DFT results

[r²SCAN+D4] 1T-CrTe2: E_exf = 25.1 meV/Å², exfoliation energy excluding the vdW contribution = 11.5 meV/Å²
[r²SCAN+rVV10] pyrite-type CdS2 (space group Pa-3): enthalpy of formation = -0.50 eV/atom
[r²SCAN+rVV10] MgSnF4 (space group C2): net spin moment = 0.00 Bohr magnetons per atom
[r2SCAN] MgTe(100) surface (space group P4_2/mnm): surface energy = 0.27 J/m^2